Computed values

Calculations on orthorhombic La4Cu4As3P [Imm2, orthorhombic] with PBEsol yield a density of electronic states g(E) within roughly 0.4 eV on either side of the Fermi level of 0.622 states/eV per atom.

Calculations on tetragonal Sc4RuCo [I422, tetragonal] (under 4 GPa) with HSE06 yield a density of electronic states g(E) within roughly 0.2 eV on either side of the Fermi level of 0.654 states/eV per atom.

With rVV10, we obtain for orthorhombic carbon diselenide [Pnma, orthorhombic] (under 4 GPa) an atomic volume of 22.7 Å3/atom.

Calculations on tetragonal WMo2Ni2 [I4mm, tetragonal] (-0.8% [001] uniaxial strain) with PBEsol yield a density of electronic states g(E) within roughly 0.2 eV on either side of the Fermi level of 0.360 states/eV per atom, a total energy per atom referenced to zero strain of 1.117 meV per atom and an applied uniaxial stress (σ > 0 for tension) of -3.274 GPa.

With PBEsol, we obtain for hexagonal SrAg2Ga3 [P6/mmm, hexagonal] a bulk modulus B0 of 69 GPa.

With rev-vdW-DF2, we obtain for RuO4 [C2/c] (at 1 GPa) an average electron effective mass of 2.47 m_0.

With r2SCAN+D3(BJ), we obtain for orthorhombic tin monophosphide [Cmc21, orthorhombic] an enthalpy of formation of 0.03 eV atom⁻¹.

With MACE-MPA-0 (machine-learned potential), we obtain for rhombohedral Fe2Mn2Pd3 [R3m, rhombohedral] (remark: not the ground state) a C44 of 46.88 GPa, a Poisson's ratio (Voigt–Reuss–Hill average) of 0.316, a speed of sound (longitudinal, polycrystalline) of 4.356 km/s, a S-wave velocity of the polycrystalline material of 2.259 km/s and a Debye temperature from elastic constants of 312.0 K.

Calculations on monoclinic Pb2MgCdSn2Se6 [C2, monoclinic] (biaxially strained by -0.5% in the (010) plane) with HSE06 yield a longest Se–X distance (X = first-shell neighbor) of 3.193 Å and a (010) out-of-plane strain of 0.397 %.

With PBEsol, we obtain for tetragonal Na2CdGeS4 [I-42m, tetragonal] a C13 of 29.67 GPa, a C33 of 64.15 GPa, a C44 of 1.93 GPa and a Poisson's ratio (Voigt–Reuss–Hill average) of 0.418.

With vdW-DF, we obtain for hexagonal vanadium(IV) carbide [P63/mmc, hexagonal] (initial structure: wurtzite) an enthalpy of formation of -0.49 eV atom⁻¹. Experimentally, VC (NaCl type, Fm-3m) has a formation enthalpy of -101.9 kJ/mol.

With AM05, we obtain for trigonal In2Zn2O5 [P-3m1, trigonal] (lattice parameters set to Sc2Zn2O5 values) an average electron effective mass of 0.20 m_0.